Computed values

Q: What does hybrid DFT (HSE06) give for Si3GeC4 [Amm2] (at 12 GPa)?
A: The cell volume per atom is 10.5 Å3/atom.

Task: estimate the TASK result for PrBr3 [Cmcm].
Answer: maximum local spin moment 1.887 μB

Task: estimate the MACE-MPA-0 (machine-learned potential) result for AgCu2Al [P4/mmm].
Answer: G_VRH 39.57 GPa, aggregate Young's modulus Y (VRH) 107.0 GPa, C11 156.3 GPa, C12 95.62 GPa, C13 111.8 GPa and C33 132.8 GPa

Task: estimate the DFT (r2SCAN) result for tetragonal Zr3Co2Cu [P4/mmm].
Answer: formation energy -0.16 eV per atom

Q: What does DFT-LDA give for HgSbP [R3m] (remark: without LO-TO splitting)?
A: The highest optical phonon frequency at Γ is 272 1/cm.

Q: What does hybrid DFT (HSE06) give for rhombohedral Hf2GaC [R3m] (under 4 GPa)?
A: The theoretical electronic band gap is 0.00 eV.

Q: What does DFT (PBEsol) give for orthorhombic Pb5Sn2Se7 [Immm] (Immm-ordered, unlike-pair fraction 29%)?
A: The formation energy is -0.51 eV per atom.

Task: estimate the DFT (PBEsol) result for tetragonal Ag4Ru5 [I4/mmm].
Answer: formation energy 0.19 eV per atom